Simulation summary

H-passivated InN(0001), reaction H* + H* → H2(g) (recombinative desorption) at two neighbouring top atoms (In-H and In-H), 75% H coverage of the top-layer atoms, lateral cell area 1.30 nm² | transition-state theory on RPBE//r²SCAN+rVV10 (remark: r2SCAN+rVV10 missed its lab check on barriers) | log10 of the rate constant of crossing the barrier in s⁻¹ (400 °C): 5.1 | log10 of the rate constant of crossing the barrier in s⁻¹ (550 °C): 6.6 | log10 of the rate constant of crossing the barrier in s⁻¹ (700 °C): 7.6
pristine mixed-dimer-terminated GaP(001)-2×4, reaction Ga(C2H5)3(g) → Ga(C2H5)2* + C2H5* (dissociative adsorption; Ga(C2H5)2 goes to the P atom and C2H5 to the Ga atom) at the two atoms of one dimer (bare Ga and bare P), in-plane supercell area 2.36 nm² | transition-state theory on rev-vdW-DF2//r²SCAN+rVV10 (remark: r2SCAN+rVV10 missed its lab check on barriers) | log10 of the rate constant of crossing the barrier in s⁻¹ (from the adsorbed state, 400 °C): 10.0 | log10 of the rate constant of crossing the barrier in s⁻¹ (from the adsorbed state, 550 °C): 10.6 | log10 of the rate constant of crossing the barrier in s⁻¹ (from the adsorbed state, 700 °C): 11.0
silylated a-SiO₂ (OSiMe3: 2.1 nm⁻², OH: 2.1 nm⁻²), etch step (*O)3Si(OH) + HF(g) + NH3(g) → (*O)2SiF(OH) + *OH + NH3(g) (HF breaking the Si-O back bond, with NH3 as the proton's relay), Si site, reactant r(Si-O) = 1.60, 1.61, 1.62, 1.65 Å, rupture of the 1.61 Å bond, A_cell = 1.45 nm² | transition-state theory on r²SCAN+rVV10 (remark: this method missed its lab check on barriers; a lower path may exist; a proton is already shared or passed in the adsorbed state; one patch of a glass that a learned potential made; one site of one small amorphous model; the products lie above the transition state) | log10 of the rate constant of crossing the barrier in s⁻¹ (from the adsorbed state, 25 °C): -14.4 | log10 of the rate constant of crossing the barrier in s⁻¹ (from the adsorbed state, 250 °C): -2.4 | log10 of the rate constant of crossing the barrier in s⁻¹ (from the adsorbed state, 600 °C): 4.0
amorphous Si₃N₄ surface terminated with 4.3 NH₂ and 4.3 NH per nm², etch step (*N)3Si(OH) + H2O(g) + H2O(g) → (*N)2Si(OH)2 + *NH + H2O(g) (H2O breaking the Si-N back bond, with a second H2O as the proton's relay), reacting Si: initial d(Si-O) = 1.65 Å, d(Si-N) = 1.74, 1.75, 1.77 Å, 1.75 Å bond broken, 1.16 nm² supercell | transition-state theory on HSE06-D3(BJ)//r²SCAN+rVV10 (remark: r2SCAN+rVV10 missed its lab check on barriers; a lower path may exist; its edge-sharing tetrahedra may be unusually reactive; one patch of a glass that a learned potential made; one site of one small amorphous model; the surface is metastable, as it has a lower form) | log10 of the rate constant of crossing the barrier in s⁻¹ (from the adsorbed state, 25 °C): -38.2 | log10 of the rate constant of crossing the barrier in s⁻¹ (from the adsorbed state, 250 °C): -17.3 | log10 of the rate constant of crossing the barrier in s⁻¹ (from the adsorbed state, 600 °C): -6.3